Calculations on a top Zr atom (originally bonded to 6 F; already out on the surface, 6.4 Å from its lattice site) carrying 4 hfac (the surface has 4 F fewer) on fluorine-terminated m-ZrO2(-111) with a F surface density of 18.0 nm⁻² (rebuilt surface, 1.33 nm² simulation cell) with r2SCAN+rVV10 (remark: crowded by its periodic images; the surface has many rebuilt forms, and lower ones may exist; the surface is metastable, as it has a lower form) yield a net Bader charge on the Zr atom of 2.81 e, a total ligand charge by Bader partitioning of -2.75 e, an outward atomic displacement of Zr of 1.01 angstrom, a d_min(Zr–surface) of 2.11 angstrom and a CN of Zr to the surface (remaining bonds, excluding ligands) of 1.